Computed values

Compound & Symmetry & System & Functional & Result & experiment \\
\hline
magnesium fluoroborate (Mg(BF$_4$)$_2$) & C2/m & n-type carriers & HSE06 + spin-orbit coupling & absolute Seebeck coefficient S(T = 600 K) at doping level N = 1e+18 cm⁻³ -524 μV/K; absolute Seebeck coefficient S(T = 600 K) at doping level N = 1e+19 cm⁻³ -327 μV/K; absolute Seebeck coefficient S(T = 600 K) at doping level N = 1e+20 cm⁻³ -146 μV/K & - \\
rubidium copper trichloride (RbCuCl$_3$) & C2/c & - & r2SCAN+rVV10 and HSE06 & wavenumber of the most intense infrared band 240 cm-1; highest infrared intensity among the vibrational modes 82.4 km/mol; IR intensity summed over all modes 438 km/mol; highest polar longitudinal optical phonon frequency 307 cm-1 & - \\
germanium monoselenide (GeSe) & R$\bar{3}$m & - & r2SCAN+rVV10 & distance to the convex hull 0.0 meV atom⁻¹; energy of cohesion 3.62 eV atom⁻¹; theoretical density 5.30 g/cm^3 & GeSe (Pnma): cohesive energy 642 kJ/mol (heats of formation); GeSe (orthorhombic, Pnma): density 5.6 g/cm³ (298 K) \\
SnSb$_2$Te$_4$ & R$\bar{3}$m & - & r2SCAN+rVV10 & avg. on-site spring constant k of Sn 48 N/m; avg. on-site spring constant k of Sb 63 N/m; avg. on-site spring constant k of Te 62 N/m & - \\
RbSc$_5$Te$_8$ & C2/m & at a temperature of 300 K & r2SCAN+rVV10 & median group velocity of heat-carrying phonons along the direction of lowest thermal conductivity 0.92 km/s; median phonon lifetime (heat-carrying modes, minimum-κ direction) 11 ps & - \\
BaMgB2O5 & P21/c & at 300 K & r²SCAN & lattice thermal conductivity κ$_L$ of an individual 100 nm crystallite along the a axis 1.1 W/m-K; lattice thermal conductivity κ$_L$ of an individual 100 nm crystallite along the b axis 1.9 W/m-K; intragrain lattice thermal conductivity along c for a grain size of 100 nm 1.4 W/m-K & - \\
Sr$_2$Ga$_2$S$_5$ & Pbca & at a temperature of 600 K & r²SCAN & lattice thermal conductivity 0.91 W/m-K; lattice thermal conductivity without isotope scattering 0.92 W/m-K; phonon thermal conductivity κ$_{ph}$ in grains of size 100 nm 0.76 W/m-K; lattice thermal diffusivity (D$_{lat}$) 0.53 mm²/s; C$_V$/V 1.71 MJ/(m³ K); heat-capacity-weighted anharmonic linewidth-to-frequency ratio in percent 4.8 & - \\
Y$_6$MoO$_{12}$ & R$\bar{3}$ & - & HSE06 & optical permittivity ε$_{opt}$ 4.14; refr. index 2.04; linear birefringence 0.054; sub-bandgap reflectance 0.116; electronic polarisability 31.3 Å³ per formula unit & - \\